LiMn2CuAs2 in P4/nmm, no. 129; r²SCAN; max. atomic moment 3.86 μ_B; spontaneous magnetization 0.00 T; energy of the lowest non-ferromagnetic order relative to the ferromagnetic state -398 meV per magnetic atom